the reaction CH3OH* → CH3* + OH* on Ru(10-15) precovered with 1.2 dmpd per nm², 1.69 nm² cell, dmpd: 2,4-dimethylpentadienyl
functional: rev-vdW-DF2
remark: not checked against measurements
surface reaction energy ΔE, each adsorbate in its own cell: -1.18 eV

the reaction BF* + H* → HF* + B* on Pt(111)
functional: r2SCAN+rVV10//rev-vdW-DF2
remark: not checked against measurements
surface reaction energy ΔE, each adsorbate in its own cell: 2.33 eV